the gas-phase dissociation AsMe2(OtBu) → AsMe2 + OtBu; PBE0-D3(BJ)//ωB97X-D3(BJ) (remark: not checked against measurements); bond dissociation energy at 0 K: 2.97 eV
cubic molybdenum (space group Im-3m, #229), defect pair of chlorine and off-center fluorine, each replacing one molybdenum atom,, 108-site supercell, 2.41 Å apart, on lattice sites 2.73 Å apart, sharing no host neighbours, F beside 4 Mo; DFT-r2SCAN (remark: this method missed its lab check on indium's pairs in Cu and Ag; may include binding to the vacancy beside F; the interaction reaches far, so further shells and periodic images may matter); Eb (positive if bound): 1.824 eV
hexagonal carborundum (space group P63mc, #186), brittle cleavage parallel to the (0001) crystallographic plane, wurtzite structure, cut between atomic planes 1.90 Å apart, with Si outermost on one side and C on the other; DFT-r2SCAN (remark: not checked against measurements); ideal cleavage strength (rigid separation): 57.6 GPa; separation δ at maximum traction: 0.53 angstrom
α-cristobalite SiO2(101) with a single-silanol surface concentration of 4.9 × 10¹⁴ cm⁻², reaction O-SiHMe2* + NH3 → O-SiMe2(NH2)* + H2 (co-reactant's ligand exchange; following O-H* + SiH2Me2 → O-SiHMe2* + H2; the grafted Si is bonded to one O of the surface), 1.63 nm² cell; r2SCAN+rVV10; highest occupied level of the slab relative to the vacuum level after the reaction and removal of any gaseous product: -6.91 eV; E_LUMO of the reacted slab vs. vacuum (any gas-phase product removed): -1.12 eV; outward dipole moment change Δμ per cell after the reaction step, relative to the surface before it, excluding any gas-phase product: 0.31 e Å
substrate-free Hf0.5Zr0.5O2 film 6 cation layers thick, cut parallel to the (-111) plane of the monoclinic P21/c crystal, Hf and Zr in alternate planes, with 2 H2O taken up on each face, doped with 1 Si for Hf per 44 Å² cell, dopants in the second cation layer at the face with the higher vacuum level before doping; r2SCAN+rVV10 (remark: not checked against measurements; sensitive to the arrangement of H); mean bond-vector displacement upon doping in cation plane 1, counted from the undoped film's higher-vacuum-level face: 0.30 angstrom; mean bond-vector displacement upon doping in cation plane 2, counted from the undoped film's higher-vacuum-level face: 0.64 angstrom; mean bond-vector displacement upon doping in cation plane 3, counted from the undoped film's higher-vacuum-level face: 0.14 angstrom; mean bond-vector displacement upon doping in cation plane 4, counted from the undoped film's higher-vacuum-level face: 0.06 angstrom; mean bond-vector displacement upon doping in cation plane 5, counted from the undoped film's higher-vacuum-level face: 0.03 angstrom; mean bond-vector displacement upon doping in cation plane 6, counted from the undoped film's higher-vacuum-level face: 0.02 angstrom
2H-MoTe2 (P63/mmc) with As on 1% of the Te sites (2.6×10²⁰ cm⁻³), bulk layered crystal, periodic array of neutral dopants, at the undoped r2SCAN+rVV10 lattice, no spin-orbit coupling; LAK on r2SCAN+rVV10 geometries (remark: not checked against measurements); shift of the lowest minority-spin VBM-derived level upon doping: -0.190 eV; spectral weight of the lowest VBM-derived level (minority spin): 23 %; ΔE_VBM (doped − undoped, 2nd-lowest sublevel, minority spin): 0.106 eV; minority-spin spectral weight carried by the second-lowest level arising from the splitting of the valence band maximum (VBM): 76 %
hexagonal lanthanum sesquioxide (space group P-3m1, #164), point defect Zn(La), charge -2, spin 1/2, about Cs symmetry, nucleus: La with 7 O at 2.39 to 2.73 Å, 5.54 Å from the atom with the most spin; PBEsol on HSE06 geometries (remark: this charge is never the stable one); spin-up minus spin-down electron count in the atom's Voronoi cell: 0.004 electrons
surface-fluorinated monoclinic HfO2(-111) (F coverage: 18.3 atoms/nm²), reaction Hf(THF)2* + 4 F* → Hf vacancy + HfF4(THF)2(g) at a top Hf atom (originally bonded to 6 F; already out on the surface, 6.3 Å from its lattice site), in a rebuilt form of the surface, 1.31 nm² cell; HSE06-D3(BJ)//r2SCAN+rVV10 (remark: not checked against measurements; the surface has many rebuilt forms, and lower ones may exist; the surface is metastable, as it has a lower form); energy required for desorption of the etch product: 3.83 eV